Q: What does HSE06 give for MgHgAuAlO<sub>4</sub> (space group P2/m)?
A: The calculated E<sub>gap</sub> is 1.72 eV.

Task: estimate the r²SCAN+D4 result for a CdS<sub>2</sub>(0001) slab (space group P6<sub>3</sub>/mmc).
Answer: VBM depth below vacuum 5.31 eV